| Crystal | Case | Method | Remark | Result |
|---|---|---|---|---|
| AlCl3 adsorbed on α-quartz SiO2(10-10) with 7.6 vicinal silanols per nm² | molecular adsorption, coverage 0.76 nm⁻² | HSE06-D3//r²SCAN+rVV10 | the same calculation in r2SCAN+rVV10 missed its lab check; counts from the monomer, though the vapour can be largely dimers | E_ads (negative for stable adsorption) -1.82 eV |
| atomic Cl adsorbed on Si(100)-(2×1), with one Cl on each dimer atom | adsorbate surface density 0.85 × 10¹⁸ m⁻² | ωB97M-V//r²SCAN+rVV10 | not checked against measurements; a bond of the surface opens | E_ads (negative for stable adsorption) -1.49 eV; E_ad referenced to 0.5 Cl2 -0.24 eV |
| CdMe2 adsorbed on hydroxylated α-Al2O3(0001), with 15.3 bridging OH per nm² | coverage 0.73 per nm², intact | HSE06-D3//r²SCAN+rVV10 | not checked against measurements | E_ads (negative for stable adsorption) -0.84 eV |